DFT results

Li3TaO4 (C2/m) / r2SCAN+D3(BJ)-ATM / ΔE_f: -2.69 eV/atom
Ba3Sr2In4 (10-11) surface (P-3m1), 9.2 Å film / WC / mean density of states in a window of roughly ±0.2 eV centred on E_F: 0.567 states/eV per atom